First-principles data

- silicon (Si), defect pair of Au on a lattice site and a Li interstitial defect (Au<sub>Si</sub>–Li<sub>i</sub>), charge 0, spin 1, about C3v symmetry, nucleus: Si with 3 Si at 2.35 to 2.36 Å, 1 Au at 2.45 Å and 1 Li at 2.70 Å, 2.45 Å from the atom with the most spin, mean of 3 alike: r2SCAN on HSE06 geometries (remark: the ground state is unsure; the isotropic part lacks core polarization) A<sub>iso</sub>(²⁹Si) -55.3 MHz, axial component b of the ²⁹Si hyperfine tensor (A∥ = a + 2b) -13.7 MHz
- 4H-silicon carbide, defect pair of vanadium replacing Si and a H interstitial defect, 4H polytype, charge 0, spin 1, on the quasi-cubic site of Si, about Cs symmetry, nucleus: Si with 4 C at 1.84 to 1.93 Å, 2.73 Å from the atom with the most spin, mean of 2 alike: HSE06 (remark: the isotropic part lacks core polarization) A<sub>iso</sub>(²⁹Si) -18.7 MHz, axial component b of the ²⁹Si hyperfine tensor (A∥ = a + 2b) -0.91 MHz